{"formula": "alpha-Al₂O₃", "sg": "R3̄c, #167", "case": "v_Al, in its lowest form at each charge", "xc": "HSEsol", "remark": "not checked against measurements", "lowest principal value of the defect elastic dipole, q = -3, Fermi energy at the valence-band maximum (expansion positive) [eV]": -2.1, "elastic dipole tensor, middle principal component, q = -3, EF at VBM, positive if the defect expands the lattice [eV]": 16.5, "highest elastic dipole principal value for the defect with charge -3, Fermi level at the top of the valence band (expansion positive) [eV]": 16.5}
{"formula": "4H-SiC", "case": "Cr_Si, in its lowest form at each charge", "xc": "r2SCAN", "remark": "not checked against measurements", "lowest principal value of the defect elastic dipole, q = -1, Fermi energy at the valence-band maximum (expansion positive) [eV]": 4.5, "elastic dipole tensor, middle principal component, q = -1, EF at VBM, positive if the defect expands the lattice [eV]": 6.6, "highest elastic dipole principal value for the defect with charge -1, Fermi level at the top of the valence band (expansion positive) [eV]": 9.3}